DFT results

Task: estimate the DFT (r2SCAN) result for Ta4W5Mo (P4/mmm).
Answer: electronic density of states near the Fermi level (within about 0.4 eV) 0.577 states/eV per atom